Calculations on Co_i in amorphous Ta3N5 (electron chemical potential at midgap) with r2SCAN+rVV10 on r2SCAN geometries (remark: not checked against measurements; a learned potential made the glass) yield an equilibrium charge state of 2 e. Calculations on the reaction Ti(CH3CH(CH3)O)3(CH3C(CH3)O)* → Ti(CH3CH(CH3)O)3* + CH3C(CH3)O* on Si/Ti-terminated C54-TiSi2(131) (axes a < b < c) with harmonic transition-state theory on rev-vdW-DF2 (remark: this method missed its lab check on barriers) yield a log10 kf(200 °C) in s⁻¹ of 5.1, a log10 kf(300 °C) in s⁻¹ of 6.5, a log10 kf(400 °C) in s⁻¹ of 7.5 and a log10 kb (s⁻¹ per site, unit coverages) at 300 °C of -5.6. With r2SCAN+rVV10 on rev-vdW-DF2 geometries, we obtain for an ordered monolayer of the carboxylic acid C7H6O2 (R-COOH → RCOO* + ½ H2, R = phenyl) on bare (111)-oriented rhodium surface (coverage 4.02 molecules nm⁻², 2 per surface cell) (remark: not checked against measurements) a per-molecule reaction energy ΔEr (from the uncoated surface and gaseous reactant, ΔEr < 0 favorable) of -1.42 eV and a work function of the unfunctionalized surface of 5.25 eV. With r2SCAN, we obtain for V_Si near the HfSiO4/Si(001) interface (in Si, 4.6 Å from interface 1 (upper Si(001) face in contact with HfSiO4), site coordinated by 4 Si) (remark: one site in one model; shallow levels aren't counted; a nearby site is lower; a lower state of another sort isn't counted) a stable charge state q for EF = EV (Si) of 0.00 e and a defect charge state with the Fermi level at the Si conduction band edge of -1 e. With r2SCAN, we obtain for an O atom (bonded to 3 Ga; 2.69 Å from the defect) at interstitial H (charge +1; as a hydroxyl; nearest metals Ga at 2.4 Å, Ga at 2.4 Å, Ga at 3.0 Å, Ga at 3.1 Å and In at 3.4 Å) in In-Ga-O in the amorphous phase (In:Ga at. ratio 1:2) (remark: not checked against measurements; a learned potential made the glass; without the cell's charged background, about 0.2 eV higher per unit of positive charge; with the core hole its sign may differ) an O 1s binding energy shift without final-state effects, relative to the O average in the defect-free film of -0.08 eV and an initial-state ΔBE(O 1s) vs. the same atom without the defect of 0.05 eV. Calculations on Li on Mo's site in 2H-MoSe2 (P63/mmc) with r2SCAN+rVV10 with HSE06 band edges (remark: such peaks were too low in GaN) yield a free-to-bound emission peak (radiative hole capture, initial q = -2) of 0.85 eV. Calculations on rock-salt CaO with 8 Sr for Ca in 16 formula units (one quasi-random cell, stress-free, space group P1, pseudocubic axes a ≤ b ≤ c) with PBEsol on r2SCAN+rVV10 geometries (remark: this method missed its lab check) yield a high-frequency dielectric constant along a of 3.87, an ε∞ (E ∥ b) of 3.87 and an optical permittivity ε∞ along c of 3.87. With r2SCAN, we obtain for antipolar orthorhombic (Pbca) ZrO2 with Se on 1.56% of the anion sites (Zr32O63Se supercell, zero stress) (remark: not checked against measurements) a ΔE vs. Pca2_1 of -12.3 meV per formula unit. Calculations on the clean Ag(111) surface after uptake of 10.4 S atoms/nm² (lateral cell area of 0.86 nm²) with r2SCAN+rVV10 (remark: a rebuilt layer, which a real surface needn't reach; from a provisional projection) yield an average S-Ag ICOHP for added S bonded to 6 Ag (at least one of them more than 0.6 Å above the S) of -1.10 eV and a S–Ag bond order ⟨ICOBI⟩ for added S with 6-fold Ag coordination and at least one bonded Ag more than 0.6 Å above it of 0.18. Calculations on the reaction Si-O + HF → Si-F + H-O of one molecule with one Si-O bond in Y2Si2O7 (amorphous) (single typical site: bond length 1.67 Å, Si under attack with 4 O neighbors, departing O with 2 Si neighbors and a bond angle of 123°) with transition-state theory on r2SCAN+rVV10 (remark: not checked against measurements; a learned potential made the glass; other bonds change too; the search is unsure in glasses with a metal; the highest of 2 saddles; the H passes by way of another atom; rough, as the saddle's unstable mode wasn't resolved; a higher saddle may lie on the way; no tunnelling or back reaction) yield a log10 of the rate constant in s⁻¹ from the pre-reaction complex at 400 °C of -6.4, a log10 of the number of reactions per bond per second at 400 °C when equilibrated with the gas at 1 bar of -6.6, a log10 of the rate constant in s⁻¹ from the pre-reaction complex at 900 °C of 1.7 and a log10 of the number of reactions per bond per second at 900 °C when equilibrated with the gas at 1 bar of -1.2. Calculations on the reaction CH3C(CH2)O* → CH2C(CH2)O* + H* on Pt(111) with harmonic transition-state theory on optB88-vdW//rev-vdW-DF2 (remark: the same calculation in rev-vdW-DF2 missed its lab check on barriers) yield a log10 kf(200 °C) in s⁻¹ of 4.5, a log10 kf(300 °C) in s⁻¹ of 5.9, a log10 kf(400 °C) in s⁻¹ of 6.8 and a log10 kb (s⁻¹ per site, unit coverages) at 300 °C of 4.8. With HSE06-D3(BJ) on r2SCAN+rVV10 geometries, we obtain for a HfSSe (Se-Hf-S from the bottom) on SnS2 bilayer sliding from AbC AcB to AbC BaC stacking (anion positions in capital letters, lowest plane first, strained to remove the lattice mismatch) (remark: not checked against measurements) a change in the electrostatic potential jump, upper minus lower vacuum of -78.4 mV and a switchable out-of-plane polarization P_2D (half the absolute change in dipole per area) of 0.347 pC/m. With HSE06 ΔSCF on r2SCAN+rVV10 geometries, we obtain for a Si atom (in Cl4Si2; bonded to 2 Cl and Si, and to O of the surface; one of 2 alike) of reacted Si2Cl6 (split into Cl4Si2 (on O) and 2 × Cl (on Hf)) on pristine monoclinic HfO2(001) (surface concentration Γ = 0.95 nm⁻²) (remark: not checked against measurements; the surface is metastable, as it has a lower form; other products may be lower) a Si 2p3/2 binding energy minus that of Si bonded to 3 Cl and Si in gaseous Si2Cl6 of -2.09 eV. Calculations on the La–vacancy complex (La_Al–V_Al) in α-Al2O3 (charge state -3) with r2SCAN yield an atoms-in-molecules (AIM) charge of one oxygen atom 2.8 Å from the defect's center of -1.67 e, an atoms-in-molecules (AIM) charge of one oxygen atom 2.9 Å from the defect's center of -1.52 e, an atoms-in-molecules (AIM) charge of one oxygen atom 3.1 Å from the defect's center of -1.64 e, an atoms-in-molecules (AIM) charge of one oxygen atom 3.5 Å from the defect's center of -1.64 e, an atoms-in-molecules (AIM) charge of one oxygen atom 4.0 Å from the defect's center of -1.60 e and an atoms-in-molecules (AIM) charge of one oxygen atom 4.2 Å from the defect's center of -1.64 e. With PBEsol, we obtain for Se-doped layered hexagonal Zn0.67Mg0.33O, held flat, with Se on 8.33% of anion sites (0 GPa, Zn32Mg16O44Se4 quasirandom supercell, single configuration) (remark: not checked against measurements) an a-axis lattice parameter of 3.514 angstrom and a c of 4.520 angstrom. Calculations on monoclinic Cu6Sn5 (C2/c) (η′-phase structure, axes b < c < a, β = 98°, in shear on (100) along [010], other stresses relaxed) with r2SCAN yield a strain perpendicular to the slip plane at a shear strain of 19% of 1.9 %, a strain perpendicular to the slip plane at a shear strain of 21% of 2.4 % and a strain perpendicular to the slip plane at a shear strain of 24.5% of 4.8 %. Calculations on the C–C complex (C_Si–C_i) in 4H-SiC (4H polytype, charge +1, spin 1/2, on the quasi-cubic site of Si, about Cs symmetry, nucleus: C with 1 C at 1.47 Å and 3 Si at 1.90 to 2.02 Å, 2.34 Å from the atom with the most spin) with PBEsol on HSE06 geometries yield a ¹³C isotropic hyperfine parameter a_iso of 51.1 MHz, a dipolar ¹³C hyperfine coupling constant T (A∥ = a_iso + 2T) of 3.89 MHz and a net spin within the atom's Voronoi cell of 0.043 electrons. With r2SCAN+rVV10, we obtain for an isolated Na adatom on Pd(111) (remark: this method missed its lab check on metal adatoms; the slab's magnetism may be an artefact) an adatom adsorption energy, E_ads = E(slab+atom) − E(slab) − E(atom) of -2.741 eV. Calculations on adsorbed NH2 on tetragonal WSi2(112) (Si termination, Si precoverage 14.5 nm⁻²) (simulation cell of 1.24 nm² in the surface plane) with optB88-vdW//rev-vdW-DF2 (remark: the same calculation in rev-vdW-DF2 missed its lab check on clean surfaces; the search may have missed a lower arrangement of the layer) yield a formation energy relative to NH3(g) and H2(g) of -1.06 eV and a change in E_ads with respect to the pristine surface (positive = less strongly bound) of 0.05 eV. With binary-encounter-Bethe (BEB) theory on G0W0 levels//ωB97X-D3(BJ), we obtain for gaseous MgH(OiPr) (name: hydrido(isopropoxo)magnesium) (remark: not checked against measurements) a total electron-impact ionization cross section Q_ion(10 eV) of 0.0653 Å², a total electron-impact ionization cross section Q_ion(12 eV) of 0.735 Å², a total electron-impact ionization cross section Q_ion(15 eV) of 2.44 Å², a total electron-impact ionization cross section Q_ion(20 eV) of 5.78 Å², a total electron-impact ionization cross section Q_ion(30 eV) of 10.2 Å² and a total electron-impact ionization cross section Q_ion(50 eV) of 13.6 Å². With HSE06-D3//r2SCAN+rVV10, we obtain for WF6 adsorbed on Ge(100)-(2×1), with one SH and one H on each dimer, and every SH on the same side of the row (coverage 0.78 per nm², intact) (remark: not checked against measurements; the gap nearly closes, so it's sensitive to the cell and method) a ΔE_ads (negative means binding) of -0.40 eV. Calculations on the etch step F2(g) → F (on 1 O and 1 Zr) + F (on 1 Zr), with the surface's Zr-O parted (F2 breaking its F-F bond) on clean m-ZrO2 (-111) surface (periodic slab with a lateral area of 1.33 nm²) with HSE06-D3(BJ)//r2SCAN+rVV10 yield a calculated thin-slab bandgap (before the etch step, surface states included) of 5.25 eV, an energy of the highest occupied state of the initial slab, referenced to vacuum of -7.57 eV, an energy of the lowest unoccupied state of the initial slab, referenced to vacuum of -2.32 eV and a calculated Eg of the thin slab with adsorbed products, surface states included of 4.28 eV. Calculations on hydrogen interstitial close to the amorphous Al2O3/amorphous Si3N4 interface (d = 1.1 Å from interface 2 into a-Si3N4, bonding: 1 O (q = +1), 1 Al + 1 Si (q = -1)) with r2SCAN (remark: one site in one model; shallow levels aren't counted; its depth differs with its charge) yield a stable charge state at the VBM of amorphous Si3N4 of 1 e and a stable charge q with the Fermi energy at the amorphous Si3N4 conduction-band edge of -1 e. With ωB97X-D3(BJ), we obtain for the reactant complex of the gas-phase ligand exchange Rh(EtCp)(CO)2 + AlCl3 → RhCl(CO)2 + Al(EtCp)Cl2 (multiplicity: singlet) a r_Al–C (bond formed during the reaction) of 3.12 angstrom and an Al–C Mayer BO (bond made in the reaction) of 0.05.